We ran r2SCAN on Fe3NiPt12 (P4/mmm) and found that its Fe–Pt nearest-neighbor distance is 2.69 Å, its Ni–Pt nearest-neighbor distance is 2.74 Å and its closest Pt–Pt contact distance is 2.74 Å.